DFT results

When the (101) facet of ScTiCo2Si2 (P2_1/m) is calculated with RPBE (remark: on (101), next to Si and Ti, at a higher saddle than the lowest, with the bond at 1.93 Å), the N2 dissociation TS energy (RPBE) is 0.63 eV. When the (101) surface of TiCoSi (Pnma) is calculated with RPBE (remark: on (101), next to Co, Si and Ti, at a higher saddle than the lowest, with the bond at 1.81 Å), the N2 dissociation TS energy (RPBE) is 0.51 eV. We ran RPBE on the (210) surface of WCoB (Pnma) (remark: on (210), next to Co and W, at a higher saddle than the lowest, with the bond at 1.24 Å) and found that its N2 dissociation TS energy (RPBE) is 0.91 eV. We ran RPBE on the (131) facet of Sc3SiTe2 (C2/m) (remark: on (131), next to Sc and Si, at a higher saddle than the lowest, with the bond at 1.88 Å) and found that its N2 dissociation TS energy (RPBE) is 0.96 eV.